MgZn3SSe3 [No. 8], (010) surface plane, thickness t = 10.0 Å
functional: LDA
calculated band gap: 2.06 eV

BaPdGe [No. 198], (001) surface plane, thickness t = 13.5 Å
functional: HISS
density of states N(E) averaged over approximately E_F ± 0.2 eV: 0.392 states/eV per atom